Calculated properties

formula & symmetry & system & theory & remark & result \\
\hline
Sb4SeSTe4 & - & sheet & PET-OMat-S (machine-learned potential) & - & ΔH$_f$ -0.14 eV atom⁻¹ \\
ZrHfSiGeO$_8$ & P2 & - & DFT (LDA) & doubtful: it includes the strain energy of another functional's geometry & ΔH$_f$ -3.08 eV atom⁻¹ \\
ordered LiCl$_{0.75}$Br$_{0.25}$ & R$\bar{3}$m & (11$\bar{2}$0) surface plane, slab thickness = 9.3 Å & hybrid DFT (HSE06) & - & calculated bandgap energy 5.69 eV \\
vanadium dioxide & - & (100) thin film, approximately 11 Å thick & RPBE & - & D(E) averaged from about 0.2 eV below to about 0.2 eV above E$_F$ 0.425 states/eV per atom; spin polarization P close to the Fermi level 98.25 %; maximum atom-resolved spin moment 1.257 μ_B \\
GaVAl$_6$O$_{12}$ & R3 & - & AM05 & doubtful: it includes the strain energy of another functional's geometry & ΔH$_f$ -2.71 eV atom⁻¹ \\
Hf$_2$S$_2$SeTe & Pm & two-dimensional structure, 1L & DFT (LDA) & - & conduction band minimum below the vacuum level 5.15 eV \\
ordered In$_{0.6}$Al$_{0.4}$As & Imm2 & - & DFT (PBE) & - & ΔH$_f$ -0.33 eV atom⁻¹ \\
nickel trialuminide & R$\bar{3}$m & (11$\bar{2}$0) surface plane, slab thickness = 7.2 Å & DFT (PBE) & - & average nearest-neighbour interatomic distance 2.490 angstrom; film thickness (nucleus to nucleus) 5.716 angstrom; minimum distance between any two atoms 2.333 angstrom \\